PBEsol on r2SCAN geometries predicts that an extra Ir atom in amorphous Ta3N5 (charge +1, Fermi level at mid-gap, mean over cells' lowest sites) (remark: not checked against measurements; a learned potential made the glass) has a solution energy (against bulk Ir) of 0.01 eV and a solution energy (against a free Ir atom) of -8.37 eV.
r²SCAN gives the Cl-F pair (Cl off-centre on a vacant Ru site and F off-centre on a vacant Ru site) in Ru (space group P63/mmc) (96-site supercell, 2.42 Å apart, on lattice sites 2.65 Å apart, sharing no host neighbours, Cl beside 4 Ru, F beside 2 Ru) a change in the relaxation volume on pairing of -0.2 Å³, a largest displacement of a host atom of 0.10 Å, a Bader charge of Cl of -0.45 e, a shortest Cl-Ru distance of 2.33 Å, a displacement of Cl off the lattice site of 0.63 Å and a Bader charge of F of -0.67 e.
harmonic transition-state theory on RPBE//rev-vdW-DF2 gives hydrogen loss from adsorbed Si3H8 (Si3H8* → SiH3SiHSiH3* + H*) on the Mo/Si-terminated (110) slab of tetragonal MoSi2 (remark: an adsorbate has partly split; it probably has a faster way to split) a log10 of the forward rate constant in s⁻¹ (200 °C) of 9.8, a log10 of the forward rate constant in s⁻¹ (300 °C) of 10.3, a log10 of the forward rate constant in s⁻¹ (400 °C) of 10.7 and a log10 of the backward rate constant in s⁻¹ (300 °C, per site at unit coverages) of 9.0.
r2SCAN+rVV10 predicts that a shorted capacitor of tetragonal (P4mm) PbTiO3 (001) between Ni-ended NiAl(001) electrodes (16 cation planes thick, ending in TiO2 below and PbO above, CsCl-type NiAl strained to fit the film, abrupt single-domain model, polarized away from the top interface) (remark: the same calculation in HSE06 missed its lab check; carriers spilled into the film in r2SCAN+rVV10, so barriers and fields reflect a pinned band edge, not the interface) has an electron barrier (interface that the polarization points away from) of 0.90 eV, an electron barrier (interface that the polarization points toward) of -0.45 eV, a hole barrier (interface that the polarization points away from) of 1.06 eV and a hole barrier (interface that the polarization points toward) of 2.41 eV.
HISS gives an O vacancy with added 2 H near the interface of SiO2 on the polar faces of 4H-SiC (3.1 Å into the amorphous SiO2 from interface 1, the Si face, (0001), of 4H-SiC against SiO2) (remark: one site in one model; not checked against measurements) a binding energy (positive if bound) relative to 2 free H atoms (charge +2 before and after) of 6.23 eV and a binding energy (positive if bound) relative to 2 free H atoms (Fermi level at the VBM of 4H-SiC) of 6.23 eV.
RPBE//r2SCAN+rVV10 gives the reaction SiHCl3(g) + H* → SiHCl2* + HCl(g) (exchange with a surface group; the two bonds swap partners) at a surface Ge atom on H-terminated Ge(001)-(2×1) (2.56 nm² surface cell) (remark: not checked against measurements) an activation barrier (from the adsorbed state) of 1.93 eV, a transition-state energy (relative to the separated reactants) of 2.35 eV, a reverse barrier (from the adsorbed products) of 1.29 eV and an overall barrier (largest rise from any state to a later one, desorption included) of 2.35 eV.
r²SCAN gives a nearest-neighbor Vac(C)–S(C) pair in cubic carbon (C) (space group Fd-3m) (net spin moment: 0 μB for charge 0, 1 μB for charge -1) (remark: this method missed its lab check) a transition level above valence band (0/-1) of 3.03 eV and a transition level below conduction band (0/-1) of 1.33 eV.
r2SCAN+rVV10 predicts that the reaction O-H* + InCl3 → O-InCl2* + HCl (first ligand exchange) on amorphous InGaZnO4 with a surface OH density of 6.9 nm⁻² (1.16 nm² supercell) (remark: this method missed its lab check on barriers; a lower path may exist; a more strongly bound state lies off this path; one patch of a glass that a learned potential made; the gas binds more strongly elsewhere, from where a barrier would be higher) has an activation barrier (from the adsorbed state) of 1.44 eV and an overall barrier (largest rise from any state to a later one, desorption included) of 1.82 eV.
r2SCAN+rVV10 gives the reaction Zr-O + NH3 → Zr-NH2 + H-O of one molecule with one Zr-O bond in a-Zr2Al2O7 (representative Zr–O bond of 2.17 Å, attacked Zr 7-coordinated by O, leaving O bonded to 1 Al and 2 Zr at 97° and 107° to the bond, reactant complex with the molecule alongside) (remark: a learned potential made the glass; other bonds change too) a distance from the attacked Zr to the leaving O of 2.22 Å, a distance from the attacked Zr to the molecule's N of 4.40 Å, a distance from the molecule's N to the transferred H of 1.02 Å and a distance from the leaving O to the transferred H of 3.69 Å.
r²SCAN predicts that a Si3≡Si• dangling bond near the Si2N2O/Si(001) interface (1.0 Å into the Si from interface 2, total charge 0, reaction: Si• + H2O → Si-OH + H) (remark: one path at one site in one model; the bonds that change differ from those named; the released atom ends up bonded, not free; not checked against measurements) has a reverse barrier of 1.24 eV.
HSE06 ΔSCF on r2SCAN geometries gives an O atom (neighbours In at 2.14 Å (which has 5 O), In at 2.24 Å (6 O), In at 2.26 Å (5 O), In at 2.30 Å (6 O)) in amorphous In-Ga-Zn oxide (In:Ga:Zn = 2:1:3) (defect-free, quenched sample 4) (remark: not checked against measurements; a learned potential made the glass) a core-level O 1s binding-energy shift (relative to its element's mean in the defect-free film) of -0.05 eV.
r²SCAN predicts that a Zn atom (bonded to 4 O at 1.93 to 1.99 Å) (the lower in coupling of 2 such) in amorphous Ga-Zn oxide (Ga:Zn = 1:2) (defect-free, quenched sample 6) (remark: such values missed their lab check; a learned potential made the glass; the sign means little, as η is near 1) has a quadrupole coupling C_Q of ⁶⁷Zn of -13.0 MHz and a field-gradient asymmetry η of 0.91.
r2SCAN+rVV10//rev-vdW-DF2 gives the reaction IrCp(CO)2* → IrCp(CO)* + CO* on Ir(100) (remark: this method puts whole depositions too far uphill; an adsorbate's ring lies on the surface, and has nearly left its metal) a reaction energy (each species adsorbed separately) of -0.47 eV.
rev-vdW-DF2 predicts that the band of the Si-N stretch of NH2 bonded to Si (mixed with the motion of the slab's own bonds; 6 modes per cell) at the reacting site before the step N-MoF5* + NH3 → N-MoF4(NH2)* + HF (earlier: MoF6 binds at N-H and loses F as HF; one surface proton had also moved) on β-Si3N4(0001) surface terminated with 6.0 NH2 and 6.0 NH per nm² (cell area 1.5 nm²) has a mean length of the stretching bonds of 1.726 Å.
G0W0@ωB97X-D3(BJ)//ωB97X-D3(BJ) predicts that gaseous AlF3(NHMe2) (name: (dimethylamine)trifluoroaluminium) (remark: not checked against measurements) has a binding energy of occupied level 14 (counted from the highest, with levels of like energy grouped) of 18.8 eV, a binding energy of occupied level 15 (counted from the highest, with levels of like energy grouped) of 22.9 eV, a binding energy of occupied level 16 (counted from the highest, with levels of like energy grouped) of 24.6 eV, a binding energy of occupied level 17 (counted from the highest, with levels of like energy grouped) of 30.5 eV and a binding energy of occupied level 18 (counted from the highest, with levels of like energy grouped) of 35.5 eV.
HSE06 predicts that a Si dangling bond (backed by three Si, a centre of the Pb family) with added CH3 near the interface of SiO2 on a Si(001) substrate (model #3) (located in Si, interface 1 at a distance of 0.9 Å) (remark: one site in one model; the site was built around H, so may be tight; a lower structure may be missing; its depth differs with its charge; not checked against measurements) has a passivation reaction energy (negative if exothermic) exchanging atoms with graphite and H2 molecules (Fermi level at mid-gap of Si) of -1.83 eV and a passivation reaction energy (negative if exothermic) from CH4, releasing 1/2 H2 (Fermi level at mid-gap of Si) of -0.46 eV.
r2SCAN ΔSCF gives a nearest-neighbor F(i)–Ca(Ga) pair in wurtzite gallium(III) nitride (space group P63mc) (charge -2, atom: Ca with 1 F at 2.08 Å and 4 N at 2.23 to 2.34 Å, part of the defect) (remark: such values missed their lab check, which had only other elements) a core-level Ca 2p binding-energy shift (relative to Ca on Ga's site at charge -1) of -0.40 eV, an initial-state part of the Ca 2p shift (relative to Ca on Ga's site at charge -1) of -0.46 eV and a final-state (screening) part of the Ca 2p shift (relative to Ca on Ga's site at charge -1) of 0.06 eV.
HSE06 predicts that Co_W + H adatom pair in a suspended 2H-WSe2 monolayer (remark: such sites, shapes and spins missed their lab check) has a distance from the Co atom to its nearest neighbour, Se (charge 0) of 2.32 Å, a Bader charge of the Co atom (charge 0) of 0.42 e, a distance from the H atom to its nearest neighbour, Se (charge 0) of 1.48 Å, a height of the H atom above the sheet's outer atomic plane (charge 0) of 1.19 Å, a Bader charge of the H atom (charge 0) of -0.10 e and a net spin moment (charge -1) of 1 μB.
r2SCAN+rVV10//rev-vdW-DF2 gives Zr(CH3)2Cp2 adsorbed on Si-terminated ZrSi2(021) (axes c < a < b) (remark: the same calculation in rev-vdW-DF2 missed its lab check on binding energies) a harmonic free energy of adsorption at 10 Pa (200 °C) of 0.06 eV, a harmonic free energy of adsorption at 10 Pa (300 °C) of 0.35 eV and a harmonic free energy of adsorption at 10 Pa (400 °C) of 0.64 eV.
r2SCAN with HSE06 band edges gives a Sn(Si) center in tetragonal zirconium orthosilicate (ZrSiO4) (space group I41/amd) a zero phonon line (hole capture at charge -2) of 5.03 eV, a relaxation energy (hole capture at charge -2) of 1.43 eV, a mean phonon energy (hole capture at charge -2) of 57 meV, a lower bound on the Huang Rhys factor (hole capture at charge -2) of 24.9, a classical barrier to nonradiative capture (hole capture at charge -2) of 2.27 eV and an emission width at 300 K (hole capture at charge -2) of 0.75 eV.
r2SCAN+rVV10//rev-vdW-DF2 predicts that H loss from N(CH3)2* to give CH3NCH2* and H* on the Si-terminated (110) facet of Mo3Si already carrying 14.8 N adatoms per nm² (surface cell area 1.35 nm²) (remark: the same calculation in rev-vdW-DF2 missed its lab check on clean surfaces' barriers; the layer has a lower arrangement that the search missed; the surface itself rearranges; counts from the reactant's rearranged layer; may include a further rebuilding of the surface) has an energy of the transition state less that on the clean surface, both relative to the gas of -1.20 eV.
RPBE gives O diffusion along the Σ9 (221)[1-10] symmetric tilt grain boundary in fcc Cu (remark: the same calculation in r2SCAN missed its lab check) an energy of the substitutional O above the most stable state of O there of 0.20 eV and an energy of the interstitial O above the most stable state of O there of 0.00 eV.
r2SCAN+rVV10 gives a 4-atom Fe cluster on α-cristobalite SiO2(101) with 2.4 OSiMe3 and 2.4 OH per nm² (unreacted with the surface) (remark: this method missed its lab check; may include a change of the surface itself; an atom lies within the surface; a lower flat form between the capping groups may have been missed; rests on an intact structure that is metastable against reacting with the surface; the flat form isn't level) an energy of the heaped or upright form less the flat-lying form of -1.66 eV.
LAK on r2SCAN geometries gives an O atom (bonded to 1 In and 2 Ga; 3.03 Å from the defect) at an O vacancy holding two H (charge 0; as two H on metals; the missing O was bonded to 2 In, 1 Ga and 1 Zn; nearest metals Zn at 1.7 Å, Ga at 2.0 Å, In at 2.8 Å, In at 2.8 Å and In at 3.2 Å) in amorphous phase of In-Ga-Zn-O with 3:2:1 cation stoichiometry (remark: such values missed their lab check; a learned potential made the glass; includes a lasting rearrangement of the glass) a quadrupole coupling C_Q of ¹⁷O of 5.89 MHz.
DD-PBE0 on HSE06 geometries predicts that B on C's site next to B on Si's site in 3C-SiC (space group F-43m) (3C polytype, charge -1, spin 1/2, about C3v symmetry, nucleus: Si with 4 C at 1.88 to 1.89 Å, 4.79 Å from the atom with the most spin, mean of 3 alike) has a net spin on the atom (in its Voronoi cell) of 0.003 electrons.
r²SCAN gives an O atom (bonded to 1 Ga and 3 Zn; 3.42 Å from the defect) at interstitial H (charge -1; as H on metal; nearest metals Ga at 1.6 Å, Zn at 2.2 Å, Ga at 2.5 Å, Zn at 2.9 Å and Zn at 3.0 Å) in amorphous Ga-Zn-O with Ga:Zn = 1:1 (remark: such values missed their lab check; a learned potential made the glass; usually not the lowest form at this charge) a quadrupole coupling C_Q of ¹⁷O of -3.84 MHz and a field-gradient asymmetry η of 0.57.
LAK + defect scattering theory predicts that a nearest-neighbor Vac(Mo)–O(i) pair in monoclinic Mo3Al8 (space group C2/m) (vacancy at the 2a Wyckoff position of Mo, unit cell with β = 101°) (remark: not checked against measurements; only the initial slope, as a whole at.% may add far less) has a residual resistivity in the dilute limit (averaged over directions) of 314 μΩ cm per at.%.
PBEsol on r2SCAN geometries gives Ti diffusing by the vacancy mechanism in cubic trinickel silicide (Ni3Si) (space group Pm-3m) (Ni sublattice, paired with V_Ni, rich limits at the elemental references or the onset of spontaneous vacancy formation, other compounds not considered) (remark: the same calculation in r2SCAN missed its lab check; an upper bound; diffusion in real samples may be far faster) an activation energy of diffusion with equilibrium vacancies (Ni-rich) of 2.66 eV and an activation energy of diffusion with equilibrium vacancies (Si-rich) of 1.95 eV.
binary-encounter-Bethe (BEB) theory on G0W0 levels//ωB97X-D3(BJ) gives gaseous B(NH2) (name: amidoboron) (remark: not checked against measurements) a total electron-impact ionization cross section at 10 eV of 0.163 Å², a total electron-impact ionization cross section at 12 eV of 0.539 Å², a total electron-impact ionization cross section at 15 eV of 1.21 Å², a total electron-impact ionization cross section at 20 eV of 2.15 Å², a total electron-impact ionization cross section at 30 eV of 3.55 Å² and a total electron-impact ionization cross section at 50 eV of 4.64 Å².
harmonic transition-state theory on rev-vdW-DF2 predicts that the reaction MoO2(acac)2* → MoO2(acac)* + acac* on Mo(110) precovered with 14.3 Zn per nm² (1.75 nm² cell, acac: acetylacetonate) (remark: this method missed its lab check on clean surfaces' barriers; DFT didn't follow the whole path; may be too fast, as any rise to the separated fragments isn't counted) has a log10 of the forward rate constant in s⁻¹ (200 °C) of 2.3, a log10 of the forward rate constant in s⁻¹ (300 °C) of 4.3, a log10 of the forward rate constant in s⁻¹ (400 °C) of 5.6 and a log10 of the reaction probability per collision from the gas (300 °C) of -0.5.
r2SCAN+rVV10//rev-vdW-DF2 gives solid Ti2(dmae)4(C2H4O2)2 (C2H4O2 has SMILES [O-]CC[O-]) (molecular solid crystallizing in P-1, primitive cell containing 1 formula unit) (remark: the same calculation in rev-vdW-DF2 missed its lab check on differences between like compounds; melting and decomposition are ignored) a log10 of the vapor pressure in Pa (25 °C) of -8.9, a log10 of the vapor pressure in Pa (175 °C) of -0.5, a log10 of the vapor pressure in Pa (225 °C) of 1.1, a log10 of the vapor pressure in Pa (275 °C) of 2.5 and a sublimation temperature at a vapor pressure of 1 Torr of 535 K.
r2SCAN+rVV10 gives polar orthorhombic (Pca21) HfO2 with Y on 6.25% of the cation sites and compensating vacancies on 1.56% of the O sites ((001) film at -3% biaxial strain, one quasi-random Hf30Y2O63 cell, uniform polarization reversal with the polar and spacer layers swapping roles) (remark: this method missed its lab check; real films switch at far lower fields) an intrinsic coercive field from the path's steepest slope (forward) of 15.2 MV/cm and an intrinsic coercive field from the path's steepest slope (backward) of 11.8 MV/cm.